First-principles data

Compound; Space group; Case; Functional; Remark; Net spin moment of the cell [μB]; Largest spin moment on one atom [μB]
Pt9VSc2; P4/mmm, #123; neutral Pt vacancy (Vac_Pt) (site 2 of 4), 24-atom cell; PBEsol; doubtful; 0.984; 0.669
ordered Ga0.25Al0.75P; Amm2, #38; neutral P vacancy (VP) (next to 4 Al), 32-atom cell; r2SCAN; -; 0.999; 0.080
YBaF5; P4/mmm, #123; neutral Ba vacancy (VBa), 28-atom cell; mBJ; -; 2; 0.478
Ga4AlAsSb4; Imm2; neutral Al-on-Sb antisite (site 1 of 4), 30-atom cell; PBEsol; doubtful; 0.217; 0.030
wurtzite gallium phosphide; -; Fe-on-Ga substitution (FeGa), 1 in 18; WC; doubtful: the moment doesn't fit the electron count, so bands are partly filled on this k-mesh; 4.342; 3.056
CaMoO4; C2/c; Ge substituting for Mo, 1 in 4; PBEsol; -; 2; 0.399
HfZr3O8; C222; Sc substituting for Zr (site 1 of 2), 1 in 12; r2SCAN; -; 0.999; 0.105
CrW2TeO12; P1, #1; neutral W vacancy (VW) (5-fold site), 32-atom cell; PBEsol; -; 6; 1.322
YBr3; -; neutral Y vacancy in a sheet, 32-atom cell; r2SCAN; -; 3; 0.428
Al2InBN4; P-42m, #111; neutral Al vacancy (VAl), 64-atom cell; LDA; -; 2.991; 0.360
Nb2ZrMgO8; P2, #3; vanadium-on-Zr substitution, 1 in 4; PBEsol; -; 1; 0.773
VMo3S5Se3; Pm, #6; neutral vanadium antisite on the Se site (site 2 of 3), 24-atom cell; HSE06+D3(BJ); doubtful; 1; 2.289
wurtz-stannite MnCu2SiSe4; -; Co-on-Cu substitution (CoCu), 1 in 8; TASK; -; 21.98; 4.526
InAl9Sb10; P1; Ti substituting for Al (site 9 of 9), 1 in 18; r²SCAN+D3(BJ)-ATM; doubtful: the cell isn't fully relaxed; 1; 0.949
Mo2WS3Se3; P3m1, #156; neutral Mo vacancy (VMo) (next to 3 S and 3 Se), 36-atom cell; DD-RSH-CAM; doubtful: the moment doesn't fit the electron count, so bands are partly filled on this k-mesh; 1.5; 0.252
ZnSrSbF; P4/nmm, #129; neutral F vacancy (VF), 32-atom cell; r2SCAN; doubtful: the moment doesn't fit the electron count, so bands are partly filled on this k-mesh; 0.778; 0.024